Computed values

[r2SCAN] rhombohedral Cs4ZnP2 [R-3m, rhombohedral], biaxial ε_∥ = +0.8%, (0001) plane: strain component in the direction normal to (0001) = -0.316 %
[r2SCAN+D3(BJ)] trigonal PtTiNb2S8 [P3m1, trigonal], biaxial ε_∥ = -1.2%, (0001) plane: strain component in the direction normal to (0001) = 0.811 %
[r2SCAN] hexagonal TiPdGe [P-62m, hexagonal], biaxial ε_∥ = +1.2%, (0001) plane: strain component in the direction normal to (0001) = -1.597 %
[r2SCAN] Ni3InSn2 [P6/mmm], +1.5% biaxial strain in the (0001) plane: strain component in the direction normal to (0001) = -0.838 %
[r2SCAN+D3(BJ)] 1T-HfS2 [P-3m1, trigonal], biaxial ε_∥ = +1%, (0001) plane: strain component in the direction normal to (0001) = -0.436 %
[r2SCAN] rhombohedral Cs2Rb2BeAsP [R3m, rhombohedral], biaxial ε_∥ = +2.25%, (0001) plane: strain component in the direction normal to (0001) = -0.933 %
[r2SCAN] hexagonal BaRh3B2 [P6/mmm, hexagonal], biaxial ε_∥ = +1%, (0001) plane: strain component in the direction normal to (0001) = -0.485 %
[PBEsol] trigonal MgPb2Se3 [P-3m1, trigonal], biaxial ε_∥ = +2.4%, (0001) plane: strain component in the direction normal to (0001) = -2.413 %
[r2SCAN+D3(BJ)] Al2NP [R3m], -1.2% biaxial strain in the (0001) plane: strain component in the direction normal to (0001) = 0.487 %
[r2SCAN] SrCa2As2 [P-3m1], -2.4% biaxial strain in the (0001) plane: strain component in the direction normal to (0001) = 2.504 %
[HSE06] C40 CrSi2 [P6222], -1% biaxial strain in the (0001) plane: strain component in the direction normal to (0001) = 0.528 %
[r2SCAN] rhombohedral Ba2LaTaO6 [R-3, rhombohedral], biaxial ε_∥ = -2%, (0001) plane: strain component in the direction normal to (0001) = 2.484 %
[r2SCAN] RbBrF2 [R-3m], -1.5% biaxial strain in the (0001) plane: strain component in the direction normal to (0001) = 2.062 %
[r2SCAN+D3(BJ)] rhombohedral ZrTi2Se6 [R-3, rhombohedral], biaxial ε_∥ = +1.5%, (0001) plane: strain component in the direction normal to (0001) = -0.854 %
[rev-vdW-DF2] 3R-WSe2 [R3m], +1% biaxial strain in the (0001) plane: strain component in the direction normal to (0001) = -0.685 %
[r2SCAN] hexagonal Hf2PbC [P63/mmc, hexagonal], biaxial ε_∥ = +1.5%, (0001) plane: strain component in the direction normal to (0001) = -0.863 %
[r2SCAN] rhombohedral Pt2Au3 [R-3m, rhombohedral], biaxial ε_∥ = -1%, (0001) plane: strain component in the direction normal to (0001) = 1.164 %
[HSE06] hexagonal Mg3N2 [P63/mmc, hexagonal], biaxial ε_∥ = -0.75%, (0001) plane: strain component in the direction normal to (0001) = 0.344 %
[r2SCAN] trigonal ordered In0.5Al0.5Sb [P3m1, trigonal], biaxial ε_∥ = -2.25%, (0001) plane: strain component in the direction normal to (0001) = 1.091 %
[r2SCAN] rhombohedral MoPd4 [R-3m, rhombohedral], biaxial ε_∥ = -1.5%, (0001) plane: strain component in the direction normal to (0001) = 1.057 %
[r2SCAN+D3(BJ)] rhombohedral ZrS2 [R-3m, rhombohedral], biaxial ε_∥ = -1%, (0001) plane: strain component in the direction normal to (0001) = 0.482 %
[r2SCAN] hexagonal CoCN2 [P63/mmc, hexagonal], biaxial ε_∥ = -3%, (0001) plane: strain component in the direction normal to (0001) = 1.458 %
[r2SCAN] rhombohedral Pt6SnPb5 [R32, rhombohedral], biaxial ε_∥ = -2.25%, (0001) plane: strain component in the direction normal to (0001) = 1.607 %
[r2SCAN+D3(BJ)] trigonal ordered PtS1.5Te0.5 [P3m1, trigonal], biaxial ε_∥ = -1.5%, (0001) plane: strain component in the direction normal to (0001) = 3.308 %